DFT results

When ordered Cd0.5Hg0.5S0.5Se0.5 [R3m, No. 160] (+2.4% axial strain in the [0001] direction) is calculated with DFT-LDA, the volume per atom is 26.4 Å³/atom.
When α-NaS (-1% axial strain in the [1-100] direction) is calculated with HSE06@PBE, the calculated Eg is 1.83 eV.